Computed values

r2SCAN+rVV10 run on free-standing α-Al2O3(0001) slab (corundum, R-3c) with 7 cation layers, Miller-indexed on a 4.8 × 4.8 × 13.0 Å cell, 2×2 surface supercell, no adsorbates, 1 Sc replacing Al per 78 Å² cell in the first subsurface cation layer (remark: this method missed its lab check) finished: Sc segregation energy relative to the central layer of the film, negative for favorable segregation = -0.120 eV per Sc